According to rev-vdW-DF2, adsorbed CH$_{2}$ on Rh(111) (cyclopentadienyl precoverage 1.9 nm⁻²) (supercell area of 1.57 nm²) has a d$_{min}$(C–Rh), adsorbate C to surface Rh of 2.02 Å, a d$_{min}$(H–Rh), adsorbate H to surface Rh of 1.80 Å and a maximum C–H bond distance in the adsorbate of 1.21 Å.